{"formula": "LiFe₃O₄", "sg": "P1̄", "xc": "r²SCAN+U", "E_f [eV/atom]": -1.67}
{"formula": "Tb₃Ni₃Ga₂", "sg": "Cmcm", "xc": "PBE", "average volume per atom [Å³/atom]": 18.9}
{"formula": "ThFeNi₂Pt₂", "sg": "Pmma", "xc": "r2SCAN", "maximum magnetic moment on an individual atom [μ_B]": 2.99, "volume magnetization μ_0M [T]": 0.45, "abs(P(E_F)) [%]": 51, "energy by which FM order is favored over the best competing order [meV per magnetic atom]": 63}
{"formula": "Tb₂O₂S", "sg": "P3̄m1", "xc": "r2SCAN", "average volume per atom [Å³/atom]": 16.6}
{"formula": "NiTeO₃·H₂O", "sg": "P2₁", "xc": "r²SCAN+U", "net spin moment [μ_B/atom]": 0.00}
{"formula": "NiFe₃O₆", "sg": "Cm", "xc": "r²SCAN+U", "ρ [g/cm³]": 4.91, "decomposition energy ΔE_d (compound minus competing phases) [meV atom⁻¹]": 119}
{"formula": "CuFeO₂F", "sg": "Pnma", "xc": "r2SCAN", "average volume per atom [Å³/atom]": 10.7}
{"formula": "perovskite RbCaH₃", "xc": "HSE06", "calculated electronic band gap [eV]": 4.45}
{"formula": "BaSrNbMoO₆", "sg": "P4/nmm", "xc": "r2SCAN", "calculated electronic band gap [eV]": 0.00}
{"formula": "LiMnCrF₆", "sg": "P2/c", "xc": "PBE", "ρ [g/cm³]": 2.86, "decomposition energy ΔE_d (compound minus competing phases) [meV atom⁻¹]": 28, "cohesive energy [eV/atom]": 4.44, "observed": "LiMnCrF6 (trigonal, P321): density = 3.64 g/cm³ (pycnometry)"}
{"formula": "CoPd5P", "sg": "P4/mmm", "xc": "r2SCAN", "average volume per atom [Å³/atom]": 14.6}
{"formula": "ScIn₂Sn", "sg": "I4/mmm", "case": "non-spin-polarized", "xc": "r2SCAN", "ρ [g/cm³]": 7.09, "cohesive energy [eV/atom]": 3.38, "D(E_F) [per eV per atom]": 0.32}